formula, space group, case, functional, volume [Å³/atom]
CdPb4STe4, "R-3m, No. 166", at 6 GPa, HSE06, 28